Computed values

At the r²SCAN level, W on Ga's site in zinc-blende GaAs [F-43m] (charge +1, 2 unpaired electrons) shows an on-site IFC of W (isotropic) of 17.2 eV/Å².
At the HSE level, substitutional W on the B site (W_B) in zinc-blende BP [F-43m] (charge -1) (remark: from a small supercell, whose images affect the defect strongly) shows an on-site IFC of W (isotropic) of 34.2 eV/Å².
At the HSE level, W on Ga's site in ZnInGaO4 [R3m] (ordered model, charge +3) (remark: its small supercell probably lowers the symmetry) shows an on-site force constant of W along the softest direction of 41.7 eV/Å², an on-site IFC of W (intermediate axis) of 59.1 eV/Å² and a W self-force constant along the stiffest principal axis of 59.1 eV/Å².
At the GGA-PBEsol level, substitutional W on the Al site (W_Al) in AlN (charge +3) shows an on-site force constant of W along the softest direction of 41.8 eV/Å², an on-site IFC of W (intermediate axis) of 51.3 eV/Å² and a W self-force constant along the stiffest principal axis of 51.3 eV/Å².
According to r²SCAN, substitutional W on the C site (W_C) in 3C-SiC [F-43m] (charge +2, W relaxed off the site) has an on-site force constant of W along the softest direction of 17.7 eV/Å², an on-site IFC of W (intermediate axis) of 37.0 eV/Å² and a W self-force constant along the stiffest principal axis of 37.0 eV/Å².
According to GGA-PBEsol, W on Al's site in alpha-Al2O3 [R-3c] (neutral, 3 unpaired electrons) has an on-site force constant of W along the softest direction of 31.8 eV/Å², an on-site IFC of W (intermediate axis) of 37.6 eV/Å² and a W self-force constant along the stiffest principal axis of 37.6 eV/Å².